Calculated properties

compound, space group, case, method, remark, Bader charge [e], nearest Ta–N separation [Å], local magnetic moment [Bohr magnetons]
TaN (01-12), P-6m2, "WC-type structure, 16.3 Å slab, cut between atomic planes 0.42 Å apart, with N outermost on one side and Ta on the other, reconstructed in a cell of 2.94 × 11.69 Å, on the side cut with N outermost, for the Ta atom 0.84 Å below the outermost atom", DFT-r2SCAN, r2SCAN probably overstates the clean faces' magnetism, 2.17, 1.896, 0.00